Computed values

Calculations on tetragonal KLiU2S5 in I4/mcm with r2SCAN yield an E_above_hull of 6 meV/atom, a cohesive energy per atom of 4.88 eV atom⁻¹, a density of 5.54 g/cm3 and an energy of formation including the spin-orbit interaction of -1.759 eV atom⁻¹.